Calculated properties

Crystal	System	Method	Remark	log10(rate on Ru(0001) / rate on hydroxylated Si3N4) at 150 °C
adsorbate-free Ru(0001) versus β-phase Si3N4(0001) with coverages of 6.0 OH nm⁻² and 6.0 NH nm⁻²	initial uptake of tricarbonyl(trimethylenemethane)ruthenium after the inhibitor acetic acid (100 Pa; a layer with a one-molecule gap in each cell wherever it stays), precursor at 10 Pa	transition-state theory on optB88-vdW//r2SCAN+rVV10 (no better than guessing on published processes)	r2SCAN+rVV10 missed its lab check on sticking probabilities; first steps on ideal surfaces, not a film's selectivity; the slab has a lower form; this approach missed its lab check on selectivity; uptake on Ru(0001) is rough; uptake on hydroxylated Si3N4 may be too low	-12.6